Within r2SCAN+D4, the (010) surface of TiSe5 (Cmcm) is found to have an ionization potential of 4.87 eV.

The (001) surface of TlPrTe4 (P4/nbm) was studied in r²SCAN (remark: 4f levels left out), where its ionization potential equals 3.66 eV.